Simulation summary

Q: What does DFT (PBEsol) give for K₂TiMoO₆ in #38?
A: The E_f is -2.36 eV per atom.

Task: estimate the PBE+D3(BJ) result for InB₆P₇ in #42.
Answer: E_f 0.17 eV per atom